First-principles data

According to r²SCAN+rVV10 with HSE06 band edges, the CaSnO3(010) [Pnma]/Si(110) [Fd-3m] heterojunction has a barrier height for holes going from CaSnO3 to Si of -2.97 eV and a barrier height for electrons going from Si to CaSnO3 of 0.125 eV.

According to r²SCAN+rVV10 with HSE06 band edges, the InP(110) [F-43m]/Mg3Nb6O11(01-12) [P-3m1] heterojunction has a barrier height for holes going from InP to Mg3Nb6O11 of -0.808 eV and a barrier height for electrons going from Mg3Nb6O11 to InP of -0.608 eV.